Calculated properties

Compound & Symmetry & System & Functional & Result \\
\hline
TaCo4Cu & F-43m & Au substituting for Cu, 1 in 4 & LDA & mean density of states in a window of roughly ±0.4 eV centred on E$_F$ 1.381 states/eV per atom; near-E$_F$ spin polarization -40.61 %; total magnetic moment per cell 10.07 μB; highest spin magnetic moment among all atomic sites 0.703 μB \\
trigonal In$_8$N$_5$As$_3$ & P3m1 & neutral indium vacancy (site 4 of 8), 48-atom cell & r2SCAN & mean density of states in a window of roughly ±0.4 eV centred on E$_F$ 0.127 states/eV per atom \\
orthorhombic MoSi$_2$ & Pnma & silicon-site aluminum (10-fold site), 1 in 16 & HISS & mean density of states in a window of roughly ±0.4 eV centred on E$_F$ 0.119 states/eV per atom \\
Ti3MoGa2 & P4/mmm & - & LDA & mean density of states in a window of roughly ±0.4 eV centred on E$_F$ 0.728 states/eV per atom \\